{"formula": "the product complex of the gas-phase abstraction Ru(EtCp)(dmpd) + F → Ru(cyclo[C(CHCH3)CHCHCHCH])(dmpd) + HF", "case": "doublet; dmpd: 2,4-dimethylpentadienyl", "xc": "PBE0-D3(BJ)//ωB97X-D3(BJ)", "remark": "not checked against measurements", "enthalpy relative to the separated reactants at 298 K [kJ/mol]": -228.6}
{"formula": "MoCp2Cl2 adsorbed on Mo(110) precovered with 1.7 (Cp) per nm²", "case": "cell cross-section 1.75 nm^2", "xc": "RPBE//rev-vdW-DF2", "remark": "the same calculation in rev-vdW-DF2 missed its lab check on clean surfaces; an adsorbed state may be short-lived; it may split as it lands", "adsorption energy relative to that on the clean surface (positive = destabilized) [eV]": 0.82}
{"formula": "ZB gallium arsenide", "case": "complex of substitutional Te on the As site and an As monovacancy, total spin moment of 1 μB in the +1 charge state and 0 μB in the 0 charge state", "xc": "HISS", "remark": "one charge is never the lowest (negative U)", "ΔQ (+1/0) [amu^½ Å]": 10.36, "largest atomic displacement between the +1 and 0 charge states [Å]": 0.90}
{"formula": "subsurface interstitial F under the Al/Rh-terminated RhAl(110) surface", "case": "the most weakly bound atom of an adsorbed layer of 10.6 F atoms/nm² (8 per cell), with the others left on the surface, most stable site 2.15 to 4.3 Å deep", "xc": "RPBE on rescaled rev-vdW-DF2 geometries", "remark": "the same calculation in rev-vdW-DF2 missed its lab check on pure metals; the layer reconstructs the surface, and other reconstructions may be lower; metastable, as a structure with a displaced host atom lies over 1 eV lower; reference state: metastable, as a structure with another adatom moved lies lower", "energy relative to adsorbed F [eV]": 4.07}
{"formula": "nickel", "sg": "Fm-3m, #225", "case": "[010] step on the (100) surface, obtained from the unreconstructed stepped (501) surface with single-layer steps and 8.7 Å terraces", "xc": "LDA on rescaled PBEsol geometries", "remark": "the same calculation in r2SCAN+rVV10 missed its lab check", "formation energy per step-edge period [meV]": 426, "E_step per unit length [meV/Å]": 124.4}
{"formula": "reaction Rh(C2H4)(Cp)* → Rh(Cp)* + C2H4* on Rh(100)", "xc": "r2SCAN+rVV10//rev-vdW-DF2", "remark": "this method puts whole depositions too far uphill; a bond is so stretched that an adsorbate may be little more than its pieces; a pose with a barely broken bond is lower", "reaction energy with each species adsorbed separately [eV]": 0.38}
{"formula": "twofold-coordinated N with a dangling bond (bonded to two Si) near Si3N4/Al0.25Ga0.75N interfaces on polar Al0.25Ga0.75N faces", "case": "4.8 Å into the amorphous Si3N4 from interface 2, the N face, (000-1), of Al0.25Ga0.75N against Si3N4, total charge 0, reaction: N-H → bare N + H on a nearby anion", "xc": "r²SCAN", "remark": "one path at one site in one model; not checked against measurements", "forward activation energy [eV]": 0.15, "barrier height for the reverse reaction [eV]": 0.34, "reaction energy, ΔE [eV]": -0.19}
{"formula": "hexagonal lanthanum oxide", "sg": "P-3m1, #164", "case": "complex of substitutional Al on the La site and substitutional N on the O site, charge +2, spin 1/2, on the O site with 4 La at a mean 2.39 Å, about C1 symmetry, nucleus: La with 7 O at 2.33 to 2.82 Å and 1 N at 2.88 Å, 2.88 Å from the atom with the most spin", "xc": "HSE", "Voronoi spin population of the atom [electrons]": 0.007, "d contribution to the site's PAW-sphere spin magnetisation [electrons]": 0.001, "f-projected spin magnetization within the atom's PAW sphere [electrons]": 0.002}